Simulation summary

LDA predicts that hexagonal Ba₂NI (#194) (0.5 GPa) has a calculated lowest direct band-gap energy E_dir of 1.128 eV.
PBEsol predicts that Mg2CdZnS4 (P3m1) has a volume per atom of 22.2 Å^3/atom.
LDA (VWN) gives tetragonal Au₄V (#139) (+3% isotropic strain within the (001) plane) a calculated Eg of 0.00 eV.
HSE06 predicts that monoclinic Ga₂InP₂As (#8) has a calculated Eg of 1.71 eV.
PBEsol predicts that rhombohedral AlZn₂Y₄Mg (#166) has a compression modulus of 59 GPa.
PBEsol gives cubic Be₄SeO₃ (#215) (remark: doubtful) an ε(0) of 11.5.
vdW-DF-cx predicts that monoclinic MoO₂I₂ (#15) (2 GPa) has a volume per atom of 23.0 Å^3/atom.
QSGW gives tetragonal AgCsC₂ (#123) a calculated Eg of 5.33 eV.
HSE06 predicts that monoclinic Al₂SrBa₂As₄ (#12) (using the Ba₂CaAl₂As₄ cell parameters) has a calculated lowest direct band-gap energy E_dir of 0.803 eV.
LDA predicts that GeSi7C8 (F-43m) has a volume per atom of 10.4 Å^3/atom.
PBEsol gives orthorhombic InCuTe₂ (#31) (remark: without LO-TO splitting) a highest optical phonon frequency at Γ of 184 1/cm.
Experimentally, Sn (I41/amd) has a Debye temperature of 200 K (calorimetric, limit T to 0 K). r²SCAN predicts that Sn (Cmcm) has a Debye temperature (elastic) of 194.9 K.
PBEsol gives tetragonal CuAg₂Mg (#139) a formation energy per atom of -0.09 eV per atom.
PBEsol gives monoclinic SnCo (#11) (using the AuSn cell parameters) (remark: without LO-TO splitting) a highest optical phonon frequency at Γ of 227 1/cm.
HSE06 predicts that cubic Ag₃PS₄ (#215) (+1.5% isotropic strain within the (111) plane) has a unit-cell edge length a of 5.646 Å, a ρ of 4.457 g cm⁻³, an average nearest-neighbor distance of 2.251 Å, a minimum distance from Ag to its nearest neighbors of 2.566 Å, a longest Ag–X distance (X = first-shell neighbor) of 2.623 Å and a (111) out-of-plane strain of -1.634 %.
PBEsol+DMFT gives trigonal TiPbS₂Se₂ (#156) a long-time d-shell moment in the paramagnet (maximum over sites) of 0.000 μ_B, a largest equal-time local magnetic moment of any d shell of 1.430 μ_B and a ratio of the quasiparticle effective mass to the band mass of 1.005.